{"compound": "Y7SiSe5", "space_group": "Cmcm", "method": "DFT-r2SCAN", "volume [Å³ per atom]": 24.7}
{"compound": "YZr2Ga9", "space_group": "P4/mmm", "method": "DFT-r2SCAN", "field gradient Vzz (Y) [×10²¹ V/m²]": 2.76, "field gradient's asymmetry (Y)": 0.00, "field gradient Vzz (Zr) [×10²¹ V/m²]": -1.68, "field gradient's asymmetry (Zr)": 0.00, "quadrupole coupling size (Zr) [MHz]": 7.14, "highest NQR line (Zr) [MHz]": 2.14}